First-principles data

Q: What does DFT-PBEsol give for BiIn$_{2}$Au$_{8}$ (space group P$\bar{1}$) (biaxially strained by +1.6% in the (100) plane, cell otherwise fixed)?
A: The electronic DOS in a window of about ±0.4 eV centered on the Fermi energy is 0.327 states/eV per atom, the strain-induced change in total energy is 7.677 meV per atom and the half-trace of the in-plane stress tensor (compression negative) is 3.756 GPa.

Task: estimate the TM result for TiSc$_{2}$N$_{3}$ (space group Cmmm).
Answer: electronic DOS in a window of about ±0.4 eV centered on the Fermi energy 0.218 states/eV per atom

Q: What does DFT-PBEsol give for In$_{11}$Ti$_{5}$ (space group P4mm)?
A: The electronic DOS in a window of about ±0.4 eV centered on the Fermi energy is 0.573 states/eV per atom.

Q: What does HSE12s give for Fe2CoNiGe8 (space group Immm) (-0.8% biaxial strain in the (010) plane)?
A: The electronic DOS in a window of about ±0.4 eV centered on the Fermi energy is 0.202 states/eV per atom, the electron spin polarization in an energy window around E$_{F}$ is -11.10 % and the maximum atom-resolved spin moment is 2.049 Bohr magnetons.

Task: estimate the r²SCAN+rVV10 result for VWMo$_{2}$Se$_{5}$Te$_{3}$ (space group Pm) (under an applied pressure of 6 GPa) (remark: doubtful: the average over energy may be far from the value at the Fermi level itself, and can even change the other way).
Answer: electronic DOS in a window of about ±0.4 eV centered on the Fermi energy 0.316 states/eV per atom

Q: What does DFT-r2SCAN give for GaTi$_{3}$N$_{2}$ (space group P6$_{3}$/mmc) (under an applied pressure of 2.5 GPa)?
A: The electronic DOS in a window of about ±0.4 eV centered on the Fermi energy is 0.462 states/eV per atom.

Task: estimate the rev-vdW-DF2 result for Re$_{3}$NbSe$_{6}$Te$_{2}$ (space group P3m1).
Answer: electronic DOS in a window of about ±0.4 eV centered on the Fermi energy 0.841 states/eV per atom

Q: What does GAM give for In$_{2}$PdNi (space group Pmm2) (+1% equibiaxial strain in (001))?
A: The electronic DOS in a window of about ±0.4 eV centered on the Fermi energy is 0.452 states/eV per atom, the strain-induced change in total energy is 2.059 meV per atom and the half-trace of the in-plane stress tensor (compression negative) is 2.009 GPa.

Q: What does DFT-r2SCAN give for YSc2Hf3C5N (space group P1)?
A: The electronic DOS in a window of about ±0.4 eV centered on the Fermi energy is 0.378 states/eV per atom.

Task: estimate the DFT-PBEsol result for ZrTiTa2Nb4Ge4 (space group Pmm2) (on the lattice of ZrTiTa2V4Ge4).
Answer: electronic DOS in a window of about ±0.4 eV centered on the Fermi energy 0.445 states/eV per atom

Task: estimate the DFT-HSE06 result for HgIn$_{4}$Te$_{3}$ (space group Fmmm).
Answer: electronic DOS in a window of about ±0.4 eV centered on the Fermi energy 0.449 states/eV per atom

Task: estimate the r²SCAN+rVV10 result for Ti8Fe6CoIr (space group I4/mmm) (remark: doubtful).
Answer: electronic DOS in a window of about ±0.4 eV centered on the Fermi energy 0.491 states/eV per atom, electron spin polarization in an energy window around E$_{F}$ 36.52 % and maximum atom-resolved spin moment 1.408 Bohr magnetons